First-principles data

AuCuIn4 (space group P4/mmm) by r²SCAN → lowest ω_opt(Γ) (< 0 if imaginary) 67.60 cm-1
PbO (space group P63mc) by vdW-DF → lowest ω_opt(Γ) (< 0 if imaginary) 10.33 cm-1
wurtzite indium antimonide (space group P63mc, hexagonal), (0001) in-plane biaxial strain of -4.5%, no out-of-plane cell relaxation by GGA-PBEsol → lowest ω_opt(Γ) (< 0 if imaginary) 17.88 cm-1
Cu3AgCl4 (space group I-42m, tetragonal) by MACE-MPA-0+D3(BJ) (machine-learned potential) → lowest ω_opt(Γ) (< 0 if imaginary) 19.15 cm-1
LaNiZnSi (space group R3m, rhombohedral) by PET-OMat-S (machine-learned potential) → lowest ω_opt(Γ) (< 0 if imaginary) 106.3 cm-1
YZnGa (space group P63mc, hexagonal) by GGA-PBEsol → lowest ω_opt(Γ) (< 0 if imaginary) 110.5 cm-1
CsRbLi4BiSb (space group Pmm2, orthorhombic), 2 GPa by PET-OMat-S (machine-learned potential) → lowest ω_opt(Γ) (< 0 if imaginary) 40.02 cm-1
Ca3InO (space group Pm-3m, cubic) by GGA-PBEsol → lowest ω_opt(Γ) (< 0 if imaginary) 115.9 cm-1